Computed values

## vacuum-separated Hf0.5Zr0.5O2 (001) slab containing 3 cation planes and constructed from the non-centrosymmetric orthorhombic structure (space group Pca2_1), polar c axis, alternating Hf/Zr planes, (1×2) surface cell, 1 O²⁻ added to the positive face and as many removed from the negative face per 53 Å²
r2SCAN+rVV10 results
remark: not checked against measurements; it may have no barrier to the lower form; only metastable
tensile surface stress along the 5.04 Å in-plane lattice vector (compression negative): -0.27 N/m
surface stress ⊥ 5.04 Å cell edge (+ tensile, − compressive): 0.95 N/m
magnitude of the surface shear stress along the 5.04 Å cell edge: 0.54 N/m